Simulation summary

According to DD-PBE0 on HSE06 geometries, a defect pair of a magnesium-on-silicon substitution and a phosphorus-on-carbon substitution in 4H-silicon carbide (4H polytype, charge +1, spin 1, on the quasi-cubic site of C and the quasi-cubic site of Si, about Cs symmetry, nucleus: Si with 4 C at 1.85 to 1.88 Å, 1.85 Å from the atom with the most spin, mean of 2 alike, the lower in isotropic coupling's size of 2 such) (remark: the isotropic part lacks core polarization) has a ²⁹Si Fermi contact term of 13.0 MHz and an A$_{dip}$(²⁹Si) (A∥ = A$_{iso}$ + 2A_dip) of -0.15 MHz.